Computed values

* orthorhombic MgV2O5 (#63), 3 GPa: PBEsol magnetization M 0.25 μ_B/atom